First-principles data

With r2SCAN+rVV10, we obtain for Ni_Cu in Al₃Cu₂ (space group P3̄m1) (substitution level 1/12) a substitution energy E_sub of -1.37 eV.
With r²SCAN, we obtain for Al_Ni in Cu₂Ni₃Y (space group P6/mmm) (substitution level 1/18) a substitution energy E_sub of -0.98 eV.
With BEEF-vdW, we obtain for LaCdGa2Al4 (space group P4/mmm) a D(E) averaged from about 0.4 eV below to about 0.4 eV above E_F of 0.396 states/eV per atom.
Calculations on SnZr₂ (space group P4/nmm) with MACE-MPA-0 (machine-learned potential) yield a volume per atom of 23.1 Å³/atom.
With PBEsol+DMFT, we obtain for CaNi3 (space group R-3m) a maximum long-time d-shell magnetic moment in the paramagnetic phase of 0.249 μB, a highest instantaneous on-site magnetic moment of the d electrons of 0.983 μB and a ratio of the quasiparticle effective mass to the band mass of 1.937.
With r²SCAN, we obtain for the (100) surface plane of germanium telluride (GeTe) (space group P4/m) (film 11.1 angstroms in thickness) an average nearest-neighbor distance ⟨d_NN⟩ of 2.730 angstrom, a distance between the top and bottom atomic planes of the slab of 8.615 angstrom and a minimum interatomic distance of 2.702 angstrom.
With DD-r2SCANH, we obtain for Na_Mg (next to 1 S and 3 Se) in CdMgSSe (space group Cm) (substitution level 1/8) a calculated maximum bandgap in the neighbourhood of the Fermi energy of 2.263 eV, a calculated gap between the highest occupied and lowest unoccupied levels of 0.000 eV, a total magnetization of the cell of 1 μB and a highest spin magnetic moment among all atomic sites of 0.314 μB.
With GGA-PBEsol, we obtain for a (101) film of V5W4Ru (about 9 Å thick ({510} on the underlying cubic axes), with Cr for the outermost V) a D(E) averaged from about 0.2 eV below to about 0.2 eV above E_F of 0.920 states/eV per atom, a spin polarization near E_F of 11.35 % and a highest spin magnetic moment among all atomic sites of 2.716 μB.
With r²SCAN, we obtain for the (010) surface plane of AlCu₄WTi₂ (space group P2₁/m) (film 8.3 angstroms in thickness) a calculated band gap of 0.00 eV.
Calculations on the (101̄1) surface plane of InAu₂Mg₄ (space group R3̄m) (film 4.0 angstroms in thickness) with HSE (remark: doubtful) yield a D(E) averaged from about 0.2 eV below to about 0.2 eV above E_F of 0.304 states/eV per atom.
With GGA-PBEsol, we obtain for Sn₆Cu₃Co (space group P2₁/c) an E_form of 0.00 eV atom⁻¹.
Calculations on CrZrV₂N₄ (space group Pmmm) with GGA-PBEsol (remark: doubtful) yield an E_form of -1.12 eV atom⁻¹.